Simulation summary

Within GGA-PBEsol, TaNbCo4Mo2 (space group P-4m2) (on the lattice of TaNbW4Mo2) is found to have a N(E) within ~0.2 eV of E_F of 1.940 states/eV per atom, a spin polarization ratio near the Fermi energy of -21.91 % and a largest atomic spin magnetic moment of 1.887 μB.